First-principles data

r2SCAN+rVV10 run on C16H15ClN2OS (space group P-1) finished: zz component of the O electric-field-gradient tensor in its principal axis system = -15.4 ×10²¹ V/m², electric field gradient asymmetry η at the oxygen nucleus = 0.07, O quadrupolar coupling constant CQ (absolute value) = 9.52 MHz, frequency of the uppermost O NQR line = 2.85 MHz, zz component of the S electric-field-gradient tensor in its principal axis system = 20.4 ×10²¹ V/m², electric field gradient asymmetry η at the sulfur nucleus = 0.76
r2SCAN run on CaNbO3 (space group Imma) finished: bulk modulus B = 183 GPa
r2SCAN run on Fe2TiGe (space group P4/mmm) finished: ε′(633 nm) = 1.4, imaginary dielectric function ε2(633 nm) = 21
r2SCAN run on TaPd6Cu (space group P4/mmm) finished: density of states at the Fermi energy = 0.67 per eV per atom
r2SCAN run on LaCo2Al9 (space group P6/mmm) finished: density of states at the Fermi energy = 0.30 per eV per atom
r2SCAN run on Y3Pd20P6 (space group Fm-3m) finished: mean Bader charge on yttrium atoms = 1.83 e, mean Bader charge on palladium atoms = -0.25 e, mean Bader charge on phosphorus atoms = -0.08 e
r2SCAN run on Ca5Rh2Au (space group I4/mcm) (remark: metallic, and in good metals electrons carry most of the heat) finished: bulk modulus divided by modulus of rigidity = 2.38, longitudinal wave velocity = 3.64 km s⁻¹, sound velocity vT (shear mode) = 1.89 km s⁻¹, average speed of sound = 2.11 km s⁻¹, characteristic Debye temperature Θ = 213 K, minimum lattice thermal conductivity = 0.47 W/(m K)
HSE06 run on Ba2IF3 (space group P-3m1) finished: calculated Eg = 5.9 eV
r2SCAN run on CrNi2Pt (space group I-4m2) finished: Cr 3d orbital occupancy per atom = 5.0, normalized first moment of the occupied Cr 3d projected density of states about EF = -2.25 eV, Ni 3d orbital occupancy per atom = 8.8, normalized first moment of the occupied Ni 3d projected density of states about EF = -1.85 eV, Pt 5d orbital occupancy per atom = 8.9, normalized first moment of the occupied Pt 5d projected density of states about EF = -4.18 eV
HSE06 run on C10H22N4O8 (space group P1) finished: calculated smallest direct gap = 4.19 eV, bandgap calculated with spin–orbit coupling (SOC) = 4.14 eV
r2SCAN run on Sr2MgRh4Sn3 (space group P-4m2), 119Sn Mössbauer spectrum finished: mean isomer shift δ with respect to CaSnO3 or SnO2 = 1.71 mm/s
r2SCAN run on CuScOSe (space group P4/nmm) finished: bulk modulus divided by modulus of rigidity = 2.75, longitudinal wave velocity = 5.11 km s⁻¹, sound velocity vT (shear mode) = 2.53 km s⁻¹, average speed of sound = 2.84 km s⁻¹, characteristic Debye temperature Θ = 344 K, minimum lattice thermal conductivity = 0.94 W/(m K)
r2SCAN+U+rVV10 run on FeSi2O6 (space group C2/c) finished: mean Bader charge on iron atoms = 2.00 e, mean Bader charge on silicon atoms = 3.35 e, mean Bader charge on oxygen atoms = -1.45 e
r2SCAN run on RbRa2AtO6 (space group R-3) finished: conduction-band effective mass = 0.68 mₑ
r2SCAN run on CoRuSi (space group Pnma) finished: nearest-neighbour bond length d(Co–Si) = 2.25 Å, nearest-neighbour bond length d(Ru–Si) = 2.40 Å
r2SCAN run on La2Sc2Ge2H (space group I4/mmm) finished: Sc quadrupolar coupling constant CQ (absolute value) = 7.47 MHz, frequency of the uppermost Sc NQR line = 1.60 MHz, zz component of the Ge electric-field-gradient tensor in its principal axis system = -1.06 ×10²¹ V/m², electric field gradient asymmetry η at the germanium nucleus = 0.00, Ge quadrupolar coupling constant CQ (absolute value) = 5.04 MHz, frequency of the uppermost Ge NQR line = 0.839 MHz